compound, case, method, remark, energy of the transition state relative to the neutral dangling bond alone and HF in the gas [eV]
N3≡Ga• dangling bond near the SiO2/GaN(1-100) interface, "0.7 Å into the GaN from interface 2, total charge 0, reaction: Ga• + HF → Ga-F + H", HSE06, "one path at one site in one model; an end point may not be fully relaxed; more than one step, with one saddle converged; not checked against measurements", 1.72